{"formula": "Al3CoPt2", "sg": "P4/mmm", "xc": "r2SCAN+SOC", "calculated band gap [eV]": 0.0}
{"formula": "CaF2-type NiSi2", "case": "+2.25% (110) biaxial strain", "xc": "TPSS", "calculated band gap [eV]": 0.0}